Computed values

Crystal; Method; Remark; Binding energy of the free neutral atom to the sheet (positive if bound) [eV]
adatom of H on free-standing puckered monolayer SnSe; rev-vdW-DF2; not checked against measurements; 1.27
adsorbed oxygen atom on freestanding single-layer MoS2 (2H phase) under a biaxial tensile strain of 2%; DFT-HSE06; not checked against measurements; 3.10
one Cl adatom on unsupported pentagonal single-layer PdSe2; DFT-HSE06; not checked against measurements; 1.10
an adatom of S on free-standing monolayer 2H-MoTe2; DFT-HSE06; not checked against measurements; 1.82
interstitial vanadium inside the layer in free-standing monolayer 2H-WSe2; DFT-HSE06; "the same atoms are lower as another defect; not checked against measurements"; 0.47
Sn adatom defect in free-standing monolayer WS2 (2H phase); rev-vdW-DF2; not checked against measurements; 1.04
1T-SnS2 (monolayer, free-standing), defect: S adatom; DFT-HSE06; not checked against measurements; 1.90
in-layer Ti interstitial defect in free-standing ML 2H-MoSe2; DFT-HSE06; "the same atoms are lower as another defect; not checked against measurements"; 1.83